| compound | symmetry | system | functional | remark | result |
|---|---|---|---|---|---|
| RuRhZn6 | Fm-3m | (111) surface plane | RPBE | - | adsorption energy of H by RPBE -0.49 eV; adsorption energy of S by RPBE -0.80 eV; adsorption energy of H less that of S by RPBE 0.31 eV |
| ZrNiAs | Pnma | (210) surface | RPBE | - | adsorption energy of H by RPBE -0.64 eV |
| Mn2Fe2GeAs | Pmma | (001) surface, slab: large | RPBE | - | adsorption energy of H by RPBE 0.34 eV; adsorption energy of CO by RPBE -0.95 eV; adsorption energy of H less that of CO by RPBE 1.29 eV |
| Ni15Zn12Al2As2 | R-3m | (0001) surface plane, slab: large | RPBE | - | adsorption energy of H by RPBE 0.45 eV; adsorption energy of CO by RPBE -0.45 eV; adsorption energy of H less that of CO by RPBE 0.89 eV |
| YCu4P2 | P42/mnm | (101) surface | RPBE | - | adsorption energy of H by RPBE -0.30 eV; adsorption energy of CH3 by RPBE 0.68 eV; adsorption energy of H less that of CH3 by RPBE -0.97 eV |
| CuAl2 | Fddd | (001) surface plane, slab: large | RPBE | - | adsorption energy of H by RPBE -0.14 eV; adsorption energy of N by RPBE -0.68 eV; adsorption energy of H less that of N by RPBE 0.54 eV |
| Sm2Mg2NiCuBi4 | P3m1 | (11-20) surface plane | RPBE | relaxed again to a volume 12% larger than its try's | adsorption energy of H by RPBE -0.12 eV |
| orthorhombic SrNbO3 | - | slab: large | RPBE | −1.19 eV on another face | adsorption energy of H by RPBE -0.38 eV |
| Ti33N40 | P-1 | (001) surface plane, slab: large | RPBE | - | adsorption energy of H by RPBE -0.68 eV; adsorption energy of Cl by RPBE -0.72 eV; adsorption energy of H less that of Cl by RPBE 0.04 eV |
| Ni3GeSi5 | P3m1 | (0001) surface, slab: large | RPBE | - | adsorption energy of H by RPBE -0.18 eV; adsorption energy of CO by RPBE -0.07 eV; adsorption energy of H less that of CO by RPBE -0.11 eV |
| MgPd3Te4 | P-3m1 | (10-10) surface plane, slab: large | RPBE | - | adsorption energy of H by RPBE 0.21 eV; adsorption energy of CO by RPBE -0.45 eV; adsorption energy of H less that of CO by RPBE 0.66 eV |
| Pt8Al | I4/mmm | (301) surface plane | RPBE | - | adsorption energy of H by RPBE -0.35 eV; adsorption energy of OH by RPBE 0.12 eV; adsorption energy of H less that of OH by RPBE -0.47 eV |
| Pd5AlTe | P4/mmm | (001) surface plane | RPBE | - | adsorption energy of H by RPBE -0.38 eV |
| Hf5NbC6 | C2/m | slab: large | RPBE | - | adsorption energy of H by RPBE -0.23 eV |
| NiCuGa3 | P3m1 | (11-20) surface plane, slab: large | RPBE | relaxed again to a volume 8% larger than its try's | adsorption energy of H by RPBE 0.09 eV; adsorption energy of S by RPBE -0.86 eV; adsorption energy of H less that of S by RPBE 0.95 eV |
| MnAu3Sn4 | P3m1 | (0001) surface plane | RPBE | - | adsorption energy of H by RPBE 0.18 eV; adsorption energy of CO by RPBE -0.03 eV; adsorption energy of H less that of CO by RPBE 0.20 eV |
| Na2PdPtCuAg | P-1 | (100) surface plane | RPBE | relaxed again to a volume 8% larger than its try's | adsorption energy of H by RPBE -0.44 eV; adsorption energy of OH by RPBE -0.10 eV; adsorption energy of H less that of OH by RPBE -0.34 eV |
| Co3NiGe4 | Pm | (011) surface plane | RPBE | - | adsorption energy of H by RPBE -0.34 eV; adsorption energy of S by RPBE -1.03 eV; adsorption energy of H less that of S by RPBE 0.69 eV |
| P4O6S | P21/c | (100) surface | RPBE | - | adsorption energy of H by RPBE 0.90 eV |
| Ti3Ta13Hg4 | Pmm2 | (001) surface plane | RPBE | - | adsorption energy of H by RPBE 0.13 eV |
| K12Zn6OTe11 | Cm | (010) surface plane | RPBE | relaxed again to a volume 13% larger than its try's | adsorption energy of H by RPBE -0.63 eV |